Calculated properties

Mo5B2P (101) surface (#140), terminated by half a plane of P, with Mo beneath by r2SCAN meta-GGA -> outer atoms move out from slab middle (P) -0.08 Å
AlSiO3(OH) (P21/c), (001) surface, ending in O over SiH by r2SCAN meta-GGA -> outer atoms move out from slab middle (O) 0.04 Å
DyB2C2 (100) surface (#127), terminated by half a plane of Dy, with B beneath by r2SCAN meta-GGA -> outer atoms move out from slab middle (Dy) -0.20 Å
KC6HO4Cl2·2H2O (011) surface (#14), terminated by H (out of CHO), with O (out of CHO), H2Cl (out of C2H2OCl), H, half a plane of O, C2O (out of C2H2OCl), HO, CH (out of CHO), C, 2 O, HO, C2HCl, CO (out of CHO) and KO beneath by r2SCAN+rVV10 -> outer atoms move out from slab middle (H) -1.27 Å
Na2CuV2O4F6·2H2O (100) surface (#14), F-terminated, with Na beneath by r2SCAN meta-GGA -> outer atoms move out from slab middle (F) 0.10 Å
yavapaiite-type BaGe(PO4)2 (001) surface (#12), terminated by half a plane of Ba, with O beneath by r2SCAN meta-GGA -> outer atoms move out from slab middle (Ba) -0.34 Å
La2NiAl4Ge2 (101) surface (#139), Al-terminated, with Ge beneath by r2SCAN meta-GGA -> outer atoms move out from slab middle (Al) -0.23 Å
SrCo(AsO4)(OH) (#19), (001) surface, CoH-terminated, with 3 O beneath by r2SCAN+U -> outer atoms move out from slab middle (H) 1.38 Å, outer atoms move out from slab middle (Co) -0.45 Å
Rb2Li2GeO4 (001) surface (#2), Rb-terminated, with O beneath by r2SCAN meta-GGA -> outer atoms move out from slab middle (Rb) -0.04 Å
Y3Au2In (P4/mmm), (100) surface, ending in half a plane of Au2In over 3 Y by r2SCAN meta-GGA -> outer atoms move out from slab middle (Au) -0.24 Å, outer atoms move out from slab middle (In) -0.22 Å
BaUTiO6 (100) surface (#14), Ba-terminated, with O beneath by r2SCAN meta-GGA -> outer atoms move out from slab middle (Ba) -0.41 Å
palladium(IV) oxide (110) surface (#58), O-terminated, with O and 2 Pd beneath by r2SCAN meta-GGA -> outer atoms move out from slab middle (O) 0.04 Å
Pt8Al21 (I41/a), (101) surface, ending in Al over PtAl3, Pt, Al, PtAl and 4 Al by r2SCAN meta-GGA -> outer atoms move out from slab middle (Al) -0.35 Å
CaNbO4 (001) surface (#2), terminated by 2 O, with Ca beneath by r2SCAN meta-GGA -> outer atoms move out from slab middle (O) -0.06 Å
Mg3ReH7 (P63/mmc), (21-30) surface, ending in half a plane of H over 2 H (out of Mg2H3), Mg2H (out of Mg2H3), half a plane of H and Mg2Re2 by r2SCAN meta-GGA -> outer atoms move out from slab middle (H) 0.03 Å
Hg4CdTe5 (11-20) surface (#156), Hg4CdTe5-terminated, with Hg4CdTe5 beneath by r2SCAN+rVV10 -> outer atoms move out from slab middle (Hg) -0.60 Å, outer atoms move out from slab middle (Cd) -0.61 Å, outer atoms move out from slab middle (Te) 0.19 Å
Sc3Se (001) surface (#63), terminated by half a plane of ScSe, with Sc beneath by r2SCAN meta-GGA -> outer atoms move out from slab middle (Sc) -0.20 Å, outer atoms move out from slab middle (Se) 0.00 Å
LaCoAl4 (Pmma), (101) surface, ending in half a plane of Al over La by r2SCAN meta-GGA -> outer atoms move out from slab middle (Al) -0.09 Å
SmMn2Si2 (I4/mmm), (001) surface, ending in half a plane of Sm over Si by r2SCAN meta-GGA -> outer atoms move out from slab middle (Sm) -0.24 Å
Hf3ZrN4 (0001) surface (#194), terminated by half a plane of Hf, with N beneath by r2SCAN meta-GGA -> outer atoms move out from slab middle (Hf) -0.19 Å
Nb4SiTe4 (110) surface (#55), Te-terminated, with Te, Te, Te, Te and 2 Nb beneath by r2SCAN+rVV10 -> outer atoms move out from slab middle (Te) 0.01 Å
ScPdPtGa (F-43m), (110) surface, ending in ScPdPtGa over ScPdPtGa by r2SCAN meta-GGA -> outer atoms move out from slab middle (Pt) -0.17 Å, outer atoms move out from slab middle (Ga) -0.01 Å, outer atoms move out from slab middle (Sc) 0.07 Å, outer atoms move out from slab middle (Pd) -0.11 Å
C15 LaNi2 (Fd-3m), (100) surface, ending in half a plane of La over 2 Ni by r2SCAN meta-GGA -> outer atoms move out from slab middle (La) -0.31 Å
MnFeGe (10-10) surface (#164), terminated by half a plane of Mn, with FeGe beneath by r2SCAN meta-GGA -> outer atoms move out from slab middle (Mn) -0.20 Å
K4Mo2O6S2·3H2O (110) surface (#15), H-terminated, with O beneath by r2SCAN meta-GGA -> outer atoms move out from slab middle (H) 0.06 Å
V2NiRh3 (Cmmm), (110) surface, ending in half a plane of Ni over Rh by r2SCAN meta-GGA -> outer atoms move out from slab middle (Ni) -0.27 Å
K2PdSe2 (011) surface (#71), K-terminated, with Se beneath by r2SCAN+rVV10 -> outer atoms move out from slab middle (K) -0.13 Å
HgCdO2 (100) surface (#12), O-terminated, with HgCd beneath by r2SCAN meta-GGA -> outer atoms move out from slab middle (O) -0.07 Å
Sr2FeUO6 (010) surface (#14), O-terminated, with O beneath by r2SCAN+U -> outer atoms move out from slab middle (O) -0.22 Å
orthorhombic perovskite iron titanium trioxide (100) surface, terminated by 2 O, with O beneath by r2SCAN+U -> outer atoms move out from slab middle (O) 0.05 Å
cubic zirconium(IV) oxide (331) surface, O-terminated, with Zr beneath by r2SCAN meta-GGA -> outer atoms move out from slab middle (O) 0.01 Å
Hf2Zn (I4/mmm), (101) surface, ending in half a plane of Zn over Hf by r2SCAN meta-GGA -> outer atoms move out from slab middle (Zn) -0.09 Å